Simulation summary

| crystal | space group | functional | result |
|---|---|---|---|
| antiperovskite Lu3AlC | Pm-3m | DFT-r2SCAN | mean Bader charge (Lu) 1.49 e; mean Bader charge (Al) -2.13 e; mean Bader charge (C) -2.34 e |
| LaH2I | P-3m1 | r2SCAN+rVV10 | formation energy -1.12 eV per atom |